First-principles data

The reaction O-[C3H9Si]* + AlMe2(OiPr) → O-AlMe(OiPr)* + [C3H9Si]Me (AlMe2(OiPr) = isopropoxodimethylaluminium) at a full inhibitor layer of (dimethylamino)trimethylsilane (bound by SiMe3(NMe2) + H* → SiC3H9* + C2H7N; 2.8 per nm²), less one molecule per cell, on a-SiO2 with a surface OH coverage of 4.1 per nm² (1.45 nm² supercell) was studied in r2SCAN+rVV10 (remark: one patch of a glass that a learned potential made; the slab has a lower form), where its atoms-in-molecules (AIM) charge of the reacting O atom at the transition state equals -1.69 e, its atoms-in-molecules (AIM) charge of the reacting Si atom at the transition state equals 2.84 e, its atoms-in-molecules (AIM) charge of the reacting Al atom at the transition state equals 2.50 e and its atoms-in-molecules (AIM) charge of the reacting C atom at the transition state equals -0.74 e.